Calculated properties

When the reaction Zr(MeCp)(CH3)* → Zr(MeCp)* + CH3* on Si-terminated ZrSi2(021) (axes c < a < b) is calculated with optB88-vdW//rev-vdW-DF2 (remark: this method puts whole depositions too far uphill), the ΔE_rxn (species adsorbed separately) is -1.11 eV.
We ran ωB97M-V//r2SCAN+rVV10 on the etch step *GaF + *N + HF(g) + H2O(g) → *GaF-F + *N-H + H2O(g), where F is shared with Ga (HF splitting its H-F bond over GaF and N, with H2O as the proton's relay) on GaN(0001) with F:Ga(top) = 3:4 (N site with initial N–Ga bond lengths of 1.95, 1.97, 1.98 and 1.99 Å, cell area 1.05 nm²) (remark: not checked against measurements; other bonds change too; the polar slab has an unscreened field; the product isn't quite the equation's) and found that its energy of the adsorbed products relative to the separated reactants, before desorption is -2.11 eV.
We ran optB88-vdW//rev-vdW-DF2 on the reaction HfH(NH2)(Cp)* → HfH(NH2)* + (Cp)* on Hf/N-terminated HfN(100) (remark: this method puts whole depositions too far uphill) and found that its ΔE_rxn (species adsorbed separately) is 0.80 eV.
We ran rev-vdW-DF2 on the reaction Hf(CH3O)(MeCp)* → Hf(CH3O)* + (MeCp)* on Si-terminated HfSi(210) (axes b < c < a) (remark: this method puts whole depositions too far uphill) and found that its ΔE_rxn (species adsorbed separately) is 1.54 eV.